| Compound | System | Functional | Remark | Charge transition level ε(0/-2) relative to the VBM at +2% biaxial strain in the (001) plane, most favorable defect orientation [eV] |
|---|---|---|---|---|
| zinc-blende GaAs | As monovacancy complexed with a Si atom occupying an As lattice site, charge-state-specific ground-state geometry | HSE06 hybrid DFT | the pair may not be bound; a charge isn't stable at this strain | 0.962 |